| formula | space group | functional | remark | result |
|---|---|---|---|---|
| LiPaN2 | I41/amd | r2SCAN meta-GGA | - | atomic volume 13.9 Å^3/atom |
| 4H-SiC channel with an amorphous Y0.6Ge0.4O1.24N0.31 dielectric | - | r2SCAN meta-GGA | a learned potential made the glass | insulator mass density ρ 4.79 g/cc; electronic contribution to the insulator's dielectric constant 3.79 |
| monolayer MgPSe3 stacked on monolayer PtO2 | - | r2SCAN+rVV10 with HSE06 band edges | - | conduction band offset ΔE_c (positive if lower in PtO2) 1.16 eV |
| film of Zr2InN (0001) (P6_3/mmc) on CaO2H2 (0001) (P-3m1) | - | r2SCAN+rVV10 | - | shortest nearest-neighbour distance across the interface 2.23 angstrom; interface dipole potential step ΔV 3.43 eV |
| R-3m CdCl2(0001) on R-3m Sr2NI(11-20), fit 2 | - | r2SCAN+rVV10 | - | work of separation 0.264 J/m²; shortest nearest-neighbour distance across the interface 3.15 angstrom; interface dipole potential step ΔV 1.06 eV |
| film of In2Si2O7 (110) (C2/m) on Si (111) (Fd-3m) | - | r2SCAN+rVV10 | - | work of separation 2.34 J/m²; shortest nearest-neighbour distance across the interface 1.69 angstrom; interface dipole potential step ΔV -0.412 eV |
| monolayer SnSe on 1T-TaS2 | - | r2SCAN+rVV10 | - | energy per unit area to separate the interface into unrelaxed slabs 0.354 J/m²; interfacial spacing 3.16 angstrom; WF of the contact 5.19 eV |
| Ta8 Ti1 V1 | No. 166 | r2SCAN meta-GGA | - | bulk modulus K 178 GPa |
| film of Mg (0001) (P6_3/mmc) on Zr (0001) (P6_3/mmc), lattice match 3 | - | r2SCAN+rVV10 | - | work of separation 2.55 J/m²; shortest nearest-neighbour distance across the interface 3.21 angstrom; junction contact potential -0.516 eV |
| P-6m2 GaSe(0001) on R-3m MgAl2Se4(0001) | - | r2SCAN+rVV10 | - | work of separation 0.241 J/m²; shortest nearest-neighbour distance across the interface 3.92 angstrom; interface dipole potential step ΔV 0.0351 eV |
| W4Re | I4/mmm | DFT (PBEsol) | - | mass per unit volume 19.78 g/cc; formation energy with respect to competing phases 50 meV per atom; DOS at the Fermi level 0.73 per eV per atom |
| Hf10 Ni1 Sb4 Sn1 | No. 97 | r2SCAN+rVV10 | - | r2SCAN+rVV10 work of adhesion W_ad with Mg(0001) 1.95 J/m²; adhesion-to-cohesion ratio for contact with magnesium (0001) at the r²SCAN-rVV10 level 1.38 |